Task: estimate the HSE06 hybrid DFT result for Cl on C's site next to vanadium (V, which isn't a vacancy) on Si's site in 4H-SiC (space group P63mc) (4H polytype, charge +3, spin 1/2, on the quasi-cubic site of C and the quasi-cubic site of Si, about Cs symmetry, nucleus: Cl with 3 Si at 2.30 to 2.31 Å and 1 V at 2.47 Å, part of the defect, 2.47 Å from the atom with the most spin) (remark: the isotropic part lacks core polarization; in a test radical the isotropic part was over 25% off the all-electron value).
Answer: ³⁵Cl principal hyperfine coupling constant of smallest magnitude -3.45 MHz, chlorine-35 hyperfine interaction principal value of second-largest magnitude -4.44 MHz and ³⁵Cl A-tensor eigenvalue with the largest absolute value -5.80 MHz